formula, space group, case, method, remark, vacuum work function [eV]
CaLa5Au6, Immm, "(100) surface, 7.9 Å film", DFT-r2SCAN, -, 2.8
Mg2SiSnSr, "I4mm, No. 107", "(100) slab, 6.9 Å thin film", v2-sregTM, -, 3.8
C6Nb5Ti, "C2/m, No. 12", "(010) slab, 9.4 Å thin film", DFT-HSE06, -, 3.8
CoCuIn3, "P3m1, No. 156", "(11-20) slab, 4.4 Å thin film", vdW-DF3-opt1, -, 4.4
BaGa5, -, "(10-10)-cut slab, thickness ≈ 8 Å, Au substituted for the outermost Ga", DFT-PBEsol, -, 3.9
Rh2InSn, I4/mmm, "(100) surface, 6.5 Å film", DFT-r2SCAN, -, 4.5
TiFePt2, I4/mmm, "(100) surface, 7.7 Å film", WC, doubtful, 4.3
GeSc3Te2, "Fddd, No. 70", "(001) slab, 6.0 Å thin film", DFT-HSE06, -, 3.7
TaPtCuZn, F-43m, "(110) surface, 13.0 Å film", AM05, -, 4.4
VWSn, I4/mmm, "(110) surface, 6.7 Å film", HISS, doubtful, 4.7
Mo4Sc3, "I4/mmm, No. 139", "(100) slab, 6.3 Å thin film", HISS, -, 3.5
HfTaB4, P6/mmm, "(11-20) surface, 9.3 Å film", DFT (LDA), -, 5.1